ZrN (space group Fm-3m) (in uniaxial strain normal to (111), lateral lattice held) was studied in DFT (r2SCAN), where its Zr-N bond length (most elongated bond of this type) under a tensile strain of 15% equals 2.413 Å.